First-principles data

InAlN2 (Pna21), Al vacancy
functional: r2SCAN with HSE06 band edges
remark: further charges may be stable
no. of unpaired e⁻ (charge +3): 0.00
no. of unpaired e⁻ (charge +2): 1
no. of unpaired e⁻ (charge +1): 0.00
no. of unpaired e⁻ (charge 0): 3
no. of unpaired e⁻ (charge -1): 2
no. of unpaired e⁻ (charge -2): 1

Ba3Si2B6O16 (P-1), Si-on-B antisite, Wyck. 2i, x/a = 0.32, y/b = 0.76, z/c = 0.3
functional: r2SCAN with HSE06 band edges
free-to-bound emission linewidth at 300 K (hole capture in charge state -2): 0.75 eV

m-zirconium(IV) oxide, N-on-O substitution adjacent to an O vacancy
functional: HSE
metastable (2+/+) defect level above the top of the valence band: 1.15 eV
metastable (2+/+) defect level below the bottom of the conduction band: 4.06 eV

K2TiO3 (Cmcm), Cr on Ti's site
functional: DD-RSH-CAM
(2+/+) defect level above the top of the valence band: 0.06 eV
(2+/+) defect level below the bottom of the conduction band: 7.40 eV
(+/0) defect level above the top of the valence band: 2.47 eV
(+/0) defect level below the bottom of the conduction band: 4.98 eV
(0/-) defect level above the top of the valence band: 4.25 eV
(0/-) defect level below the bottom of the conduction band: 3.20 eV

SrV2O6 (C2/c)
functional: r²SCAN
hull distance: 22 meV atom⁻¹
E_coh per atom: 5.93 eV per atom
ρ: 2.98 g/cm^3

wurtzite cadmium(II) telluride (P6_3mc), Te-on-Cd antisite
functional: r2SCAN+rVV10 with HSE06 band edges
no. of unpaired e⁻ (charge +2): 0.00
no. of unpaired e⁻ (charge +1): 1
no. of unpaired e⁻ (charge 0): 0.00
no. of unpaired e⁻ (charge -1): 1
no. of unpaired e⁻ (charge -2): 0.00

SnAg2BaSe2S2 (100) surface (C2), Ag termination above SeS, from the bulk band edges
functional: HSE
ionisation energy: 4.96 eV

BaFe2(PO4)2 (P1), (001) surface, ending in Fe over O, from the bulk band edges
functional: HSE
ionisation energy: 5.54 eV

NbHf2Sb (001) surface (P4/mmm), a half layer of Sb termination above Hf
functional: r²SCAN
outward relaxation of surface Sb atoms relative to the slab center: -0.10 Å

CoP2 (P21/c), P vacancy, site 4e at 0.34 0.63 0.13
functional: r2SCAN with HSE06 band edges
no. of unpaired e⁻ (charge +1): 0.00
no. of unpaired e⁻ (charge 0): 1

Cd3Se2S (Cc), Se-on-Cd antisite, crystallographic site 4a located at 0.0, 0.24, 0.51
functional: r2SCAN+rVV10 with HSE06 band edges
remark: further charges may be stable
(2+/+) defect level above the top of the valence band: 0.17 eV
(2+/+) defect level below the bottom of the conduction band: 1.52 eV
(+/0) defect level above the top of the valence band: 0.59 eV
(+/0) defect level below the bottom of the conduction band: 1.10 eV

normal spinel dimagnesium titanate, O vacancy
functional: HSE
(2+/+) defect level above the top of the valence band: 2.39 eV
(2+/+) defect level below the bottom of the conduction band: 3.91 eV
(+/0) defect level above the top of the valence band: 4.26 eV
(+/0) defect level below the bottom of the conduction band: 2.04 eV
(0/-) defect level above the top of the valence band: 6.05 eV
(0/-) defect level below the bottom of the conduction band: 0.25 eV